DFT results

DFT-LDA gives cubic YScCuNi (#216) a density of states within about 0.2 eV of the Fermi level of 0.716 states/eV per atom and a mean Fermi velocity of 4.520 10⁵ m/s. hybrid DFT (HSE06) gives hexagonal Ga₅Si (#189) a density of states within about 0.2 eV of the Fermi level of 0.338 states/eV per atom. optB86b-vdW predicts that CdI2-type TiTe₂ has a density of states within about 0.2 eV of the Fermi level of 0.500 states/eV per atom and a mean Fermi velocity of 4.128 10⁵ m/s. rMS-RPBEl gives hexagonal CaRhAs (#187) a density of states within about 0.2 eV of the Fermi level of 0.709 states/eV per atom and a mean Fermi velocity of 4.701 10⁵ m/s.